DFT results

compound & space group & system & theory & remark & result \\
\hline
monoclinic SrAlTaO$_{5}$ & C2/c, no. 15 & - & hybrid DFT (HSE06) & - & ε$_{∞}$ 3.48; refractive index (RI) 1.87; linear birefringence 0.053; normal-incidence reflectivity from ε$_{∞}$ 0.091; electronic part of the polarisability (α$_{el}$) 11.5 Å³ per formula unit \\
orthorhombic HfTi$_{2}$N & Cmmm, no. 65 & - & DFT (r2SCAN) & - & ħΩ_p 3.6 eV; root-mean-square Fermi velocity 0.44 ×10⁶ m/s; sum of the spin-up and spin-down DOS at the Fermi energy 0.39 per eV per atom; electron-phonon coupling parameter λ$_{ep}$ 0.24; electron-phonon coupling parameter for transport 0.29; energy below which phonons contribute 50% of the transport coupling constant λ$_{tr}$ 25 meV \\
monoclinic As$_{2}$Se$_{2}$S & C2/m, no. 12 & - & r²SCAN with spin–orbit coupling & The undoped crystal's own electrons and holes change the coefficient by 10 μV/K or more up to 10¹⁹ per cm³ at 900 K, and the second set's often at heavier doping and lower temperature too. Those values hang on the gap, and on giving electrons and holes the same relaxation time. r2SCAN usually makes a gap too narrow. HSE06 gives these bands a gap of 1.18 eV & intrinsic Seebeck coefficient along the direction of highest electrical conductivity at 600 K -588 uV/K; intrinsic Seebeck coefficient along the direction of highest electrical conductivity at 900 K -410 uV/K; intrinsic Seebeck coefficient along the second most conductive axis at 600 K -252 uV/K; intrinsic Seebeck coefficient along the second most conductive axis at 900 K -184 uV/K; thermopower S at 600 K (undoped, direction of third-highest electrical conductivity) 149 uV/K; thermopower S at 900 K (undoped, direction of third-highest electrical conductivity) 123 uV/K \\
monoclinic BaBi$_{2}$B$_{4}$O$_{10}$ & P2$_{1}$/c, no. 14 & - & DFT (r2SCAN) & - & static ε$_{r}$ 14.0 \\
KCuCrF6 & P21/c & - & r²SCAN+U & without LO-TO splitting & highest optical phonon frequency at Γ 611 1/cm \\
monoclinic TiAs$_{2}$O$_{7}$ & C2/c, no. 15 & - & DFT (r2SCAN) & - & average frequency weighted by the Ti partial VDOS 311 1/cm; average frequency weighted by the As partial VDOS 327 1/cm; average frequency weighted by the O partial VDOS 469 1/cm \\
cubic Bi$_{12}$SiO$_{20}$ & I23, no. 197 & T = 300 K & DFT (r2SCAN) & - & 50% quantile of the κ$_{L}$-weighted phonon frequency distribution 28 1/cm; 90% quantile of the κ$_{L}$-weighted phonon frequency distribution 240 1/cm \\
tetragonal Ba$_{4}$Sn$_{3}$O$_{10}$ & I4/mmm, no. 139 & T = 300 K & DFT (r2SCAN) & - & median group velocity of heat-carrying phonons along the direction of highest thermal conductivity 2.4 km s⁻¹; median phonon lifetime (heat-carrying modes, κ$_{max}$ direction) 7.4 ps \\
triclinic NaLuP$_{2}$S$_{6}$ & P$\bar{1}$, no. 2 & T = 300 K & DFT (r2SCAN) & - & median phonon MFP for thermal transport 13 nm; v$_{median}$ of heat-carrying phonons 2.1 km s⁻¹; median phonon scattering time for heat-carrying modes 5.9 ps \\
orthorhombic B & Pnnm, no. 58 & T = 600 K & DFT (r2SCAN) & - & lattice contribution to the thermal conductivity along a within one grain of size 100 nm 13 W/(m K); single-grain lattice thermal conductivity κ$_{l}$ (b axis, 100 nm grain) 10 W/(m K); lattice thermal conductivity along the c axis within a single 100 nm grain 7.7 W/(m K) \\
monoclinic KOH & P2$_{1}$/c, no. 14 & n-type carriers & r²SCAN with spin–orbit coupling & - & thermoelectric power (TEP) at 900 K with doping of 1e+18 per cubic centimetre -538 uV/K; thermoelectric power (TEP) at 900 K with doping of 1e+19 per cubic centimetre -341 uV/K; thermoelectric power (TEP) at 900 K with doping of 1e+20 per cubic centimetre -158 uV/K \\
Ba2ZnAs2 & Cmc21 & at 300 K & r²SCAN+rVV10 & - & median group velocity of heat-carrying phonons along the direction of highest thermal conductivity 1.3 km s⁻¹; median phonon lifetime (heat-carrying modes, κ$_{max}$ direction) 8.1 ps \\